Crystal	System	Functional	Remark	¹⁷O QCC (C_Q) [MHz]
amorphous form of Ga₂O₃	O atom (bonded to 2 Ga; 2.92 Å from the defect) at an O vacancy holding one H (charge +1; as H on metal; the missing O was bonded to 3 Ga; nearest metals Ga at 1.9 Å, Ga at 2.2 Å, Ga at 2.3 Å, Ga at 3.3 Å and Ga at 3.7 Å)	HSE06 on r²SCAN geometries	such values missed their lab check; a learned potential made the glass	-5.70